Crystal, System, Method, Zero-point energy correction [eV], min. harmonic vib. freq. [cm⁻¹], Highest normal-mode frequency (harmonic) [cm⁻¹]
gaseous AlH2Me, name: dihydrido(methyl)aluminium, ωB97X-D3(BJ), 1.313, 33, 3141
gaseous Mg(NCO)2⁻, "doublet, anion of: bis(isocyanato)magnesium", ωB97X-D3(BJ), 0.703, 28, 2324